4H-SiC, sulfur substituting for carbon next to the nitrogen interstitial (S_C–N_i), at the h site of C, total magnetic moment 1 μ_B for q = 0 and 0 μ_B for q = -1, metastable configuration for q = 0
functional: HISS
remark: one charge is never the lowest (negative U); this method missed its lab check
E(−/0) - E_VBM: 1.71 eV
E_CBM - E(−/0): 1.97 eV

Mg3CdTe4 (P-43m), nickel substituting for cadmium (Ni_Cd), ordered alloy
functional: HSE06
remark: spin-orbit coupling matters here, and is left out; less sure for a partly filled d or f shell; the host's gap may be too narrow; this method missed its lab check
E(−/0) - E_VBM: 1.66 eV
E_CBM - E(−/0): 1.10 eV

rutile GeO2 (P42/mnm), Sr on Ge's site
functional: r2SCAN with HSE06 band edges + a polaron self-interaction correction
remark: the host's gap may be too narrow
E(2−/−) - E_VBM: 1.60 eV
E_CBM - E(2−/−): 2.16 eV

wurtzite AlN (P63mc), Na on Al's site, net spin 3 μB at charge +1 and 2 μB at charge 0
functional: HSE06
remark: the spin is unsure
E(0/+) - E_VBM: 0.90 eV
E_CBM - E(0/+): 4.69 eV

anatase TiO2 (I4_1/amd), nitrogen substituting for oxygen (N_O), total magnetic moment 1 μB for q = +6 and 0 μB for q = +5, metastable configuration at q = +5
functional: r²SCAN
remark: it has rearranged away from the named sites; one charge is never the lowest (negative U); an unsure charge correction; this method missed its lab check
E(5+/6+) - E_VBM: 0.88 eV
E_CBM - E(5+/6+): 1.65 eV

MgZn7Se8 (F-43m), bromine substituting for selenium (Br_Se), ordered alloy, 16e Wyckoff site, mixed Zn3Mg1 coordination shell, average bond length 2.47 Å
functional: HSE06 + a hydrogenic model with r2SCAN's band mass
remark: the host's gap may be too narrow; this method missed its lab check
E(0/+) - E_VBM: 2.47 eV
E_CBM - E(0/+): 0.02 eV

wurtzite GaN (P63mc), O on N's site next to S on N's site, net spin 1 μB at charge +1 and 0 μB at charge 0
functional: HISS
remark: one charge is never the lowest (negative U); the pair isn't bound at some charges; this method missed its lab check
E(0/+) - E_VBM: 3.31 eV
E_CBM - E(0/+): 0.75 eV

YAG (Y3Al5O12) (Ia-3d), iridium substituting for yttrium (Ir_Y)
functional: HSE06
remark: spin-orbit coupling matters here, and is left out; less sure for a partly filled d or f shell; a charge may not be stable; the carriers may be the host's own; the host's gap may be too narrow
E(2+/3+) - E_VBM: 0.18 eV
E_CBM - E(2+/3+): 6.11 eV

added Co atom in a-Al2SiO5, lowest-energy site per supercell, averaged over supercells
functional: HSE06 on r2SCAN geometries
remark: not checked against measurements; a learned potential made the glass; charge or spin leaves the guest in some cells; an electronic state is unsure
E(2+/3+) - E_VBM: 0.05 eV

cubic InP (F-43m), ruthenium substituting for indium (Ru_In), total spin moment of 1 μB in the 0 charge state and 2 μB in the -1 charge state
functional: HISS
remark: this method missed its lab check
E(−/0) - E_VBM: 1.31 eV
E_CBM - E(−/0): 0.41 eV

extra Ag atom in organosilicate glass (SiCOH) with one methyl group to each Si, lowest-energy site per supercell, averaged over supercells
functional: HSE06 on r2SCAN geometries
remark: not checked against measurements; the glass is a bond-switching model
E(0/+) - E_VBM: 3.90 eV
E(−/0) - E_VBM: 5.07 eV

alpha-CaF2, oxygen substituting for fluorine next to a fluorine vacancy (O_F–V_F), global-minimum configuration found for each charge state
functional: DD-r2SCAN
remark: not checked against measurements
E(−/0) - E_VBM: 10.62 eV
pressure coefficient of the (0/-1) transition level relative to the valence band maximum: 30 meV/GPa
pressure coefficient of the energy separation from the (0/-1) level up to the CBM: 41 meV/GPa

LiNbO3-type LiTaO3, beryllium substituting for tantalum (Be_Ta)
functional: G0W0@r2SCAN + r2SCAN relaxation energies
remark: a charge may not be stable; the host's gap is unsure; the carriers probably lie mostly on the host's atoms; not converged with the cell's size; not checked against measurements
E(+/2+) - E_VBM: 1.45 eV
E(0/+) - E_VBM: 2.40 eV

zinc-blende AlAs, iron substituting for aluminum (Fe_Al), global-minimum configuration found for each charge state
functional: r²SCAN
remark: not checked against measurements
E(−/0) - E_VBM: 0.99 eV
pressure coefficient of the (0/-1) transition level relative to the valence band maximum: 8 meV/GPa
pressure coefficient of the energy separation from the (0/-1) level up to the CBM: -27 meV/GPa

ceria (CeO2) (Fm-3m), La on Ce's site
functional: r2SCAN with HSE06 band edges
remark: less sure for a partly filled d or f shell; r2SCAN misplaces the host's 4f levels; the host's gap may be too narrow; this method missed its lab check
E(−/+) - E_VBM: 0.79 eV
E_CBM - E(−/+): 2.84 eV

diamond (C), substitutional scandium impurity (Sc_C), total spin moment of 0 μB in the +1 charge state and 1 μB in the 0 charge state
functional: DD-r2SCAN
remark: the spin is unsure; may be a broken-symmetry spin state
E(0/+) - E_VBM: 0.98 eV
E_CBM - E(0/+): 4.61 eV

OH on S's site in free-standing monolayer WSSe (Janus 2H)
functional: dielectric-dependent range-separated hybrid r2SCAN
remark: such values missed their lab check
E(0/+) - E_VBM: 1.87 eV
E_CBM - E(0/+): 0.90 eV
ε(+1/0) vs. vacuum: -4.25 eV
E(−/0) - E_VBM: 2.57 eV
E_CBM - E(−/0): 0.19 eV
ε(0/-1) vs. vacuum: -3.54 eV

α-Ge, substitutional selenium impurity (Se_Ge), global-minimum configuration found for each charge state
functional: DD-r2SCAN
E(0/+) - E_VBM: 0.40 eV
pressure coefficient of the (+1/0) transition level relative to the valence band maximum: 24 meV/GPa
pressure coefficient of the energy separation from the (+1/0) level up to the CBM: 25 meV/GPa
measured: Ge (Fd-3m): defect level below the conduction band = 0.3 eV (for Se, donor)

zinc-blende CdTe (F-43m), interstitial P
functional: DD-RSH-CAM
remark: a lower state may be missing; spin-orbit coupling matters here, and is left out; a charge may not be stable; this method missed its lab check
E(+/3+) - E_VBM: 0.17 eV
E_CBM - E(+/3+): 1.79 eV
E(0/+) - E_VBM: 1.11 eV
E_CBM - E(0/+): 0.85 eV
E(−/0) - E_VBM: 1.28 eV
E_CBM - E(−/0): 0.68 eV

stibnite (Sb2S3), tungsten interstitial (W_i)
functional: HSE06
remark: a lower state may be missing; spin-orbit coupling matters here, and is left out; less sure for a partly filled d or f shell; this method missed its lab check
E(3+/5+) - E_VBM: 0.84 eV
E_CBM - E(3+/5+): 1.00 eV
E(2−/0) - E_VBM: 1.44 eV
E_CBM - E(2−/0): 0.40 eV

o-HfO2 (Pca2_1), lanthanum substituting for hafnium (La_Hf), total magnetic moment 2 μB for q = +1 and 1 μB for q = 0, metastable configuration at q = 0
functional: DD-r2SCAN
remark: the same atoms are lower as another defect; the host itself traps this carrier about as well
E(0/+) - E_VBM: 1.03 eV
E_CBM - E(0/+): 5.85 eV

GeSi3 (P-4m2), cerium substituting for silicon (Ce_Si), at the 2g position of the ordered alloy, a site surrounded by 2 Si and 2 Ge atoms at 2.38 Å on average
functional: DD-RSH-CAM
remark: less sure for a partly filled d or f shell; a charge may not be stable; this method missed its lab check
E(0/+) - E_VBM: 0.41 eV
E_CBM - E(0/+): 0.46 eV
E(−/0) - E_VBM: 0.48 eV
E_CBM - E(−/0): 0.38 eV

cuprite (Cu2O), nitrogen substituting for oxygen (N_O), total spin moment of 1 μB in the 0 charge state and 0 μB in the -1 charge state
functional: HSE06
E(−/0) - E_VBM: 0.65 eV
E_CBM - E(−/0): 1.38 eV

free-standing BiOCl monolayer with an H adatom
functional: r2SCAN+rVV10 + spin-orbit coupling
remark: the same atoms are lower as another defect; such values missed their lab check
E(−/0) - E_VBM: 1.38 eV
E_CBM - E(−/0): 1.47 eV
ε(0/-1) vs. vacuum: -6.36 eV

zinc-blende SiGe, germanium vacancy next to the oxygen interstitial (V_Ge–O_i), atomically ordered alloy, net magnetization 0 μB/cell (q = 0), 1 μB/cell (q = -1), metastable structure at q = -1
functional: r²SCAN
remark: this method missed its lab check
E(−/0) - E_VBM: 0.43 eV
E_CBM - E(−/0): 0.34 eV

wurtzite ZnO, platinum substituting for zinc (Pt_Zn), total spin moment of 2 μB in the +2 charge state and 1 μB in the +1 charge state
functional: DD-r2SCAN
remark: the spin is unsure
E(+/2+) - E_VBM: 1.08 eV
E_CBM - E(+/2+): 2.27 eV

sapphire (Al2O3), germanium substituting for aluminum next to germanium substituting for aluminum (Ge_Al–Ge_Al), global-minimum configuration found for each charge state
functional: HSE06
remark: the pair may not be bound; its two charges lie on unlike sites or axes; not checked against measurements
E(0/2+) - E_VBM: 5.11 eV
pressure coefficient of the (+2/0) transition level relative to the valence band maximum: 28 meV/GPa
pressure coefficient of the energy separation from the (+2/0) level up to the CBM: 24 meV/GPa

rhombohedral BaTiO3 (R3m), tungsten interstitial (W_i)
functional: G0W0@r2SCAN + r2SCAN relaxation energies
remark: a lower state may be missing; spin-orbit coupling matters here, and is left out; less sure for a partly filled d or f shell; an unsure finite-size correction; the host's gap is unsure; the guest may have taken a host atom's site; not converged with the cell's size; not checked against measurements
E(5+/6+) - E_VBM: 2.27 eV

ZB GaAs, bismuth substituting for gallium (Bi_Ga), total spin moment of 1 μB in the +1 charge state and 0 μB in the 0 charge state
functional: DD-r2SCAN
E(0/+) - E_VBM: 0.76 eV
E_CBM - E(0/+): 0.59 eV

monoclinic ZrO2 (P2_1/c), antimony substituting for zirconium (Sb_Zr), total spin moment of 0 μB in the +1 charge state and 1 μB in the 0 charge state
functional: DD-r2SCAN
remark: one charge is never the lowest (negative U)
E(0/+) - E_VBM: 4.03 eV
E_CBM - E(0/+): 1.98 eV

InAl3As4 (P-43m), K on Al's site, an ordered alloy
functional: HSE06
E(0/+) - E_VBM: 0.30 eV
E_CBM - E(0/+): 1.85 eV
E(−/0) - E_VBM: 0.76 eV
E_CBM - E(−/0): 1.40 eV
E(2−/−) - E_VBM: 1.07 eV
E_CBM - E(2−/−): 1.08 eV

extra cobalt atom in amorphous SiOₓ where x = 1.75, lowest-energy site per supercell, averaged over supercells
functional: PBEsol on r2SCAN geometries
remark: not checked against measurements; the glass is a bond-switching model; this method may prefer other sites
E(−/0) - E_VBM: 3.19 eV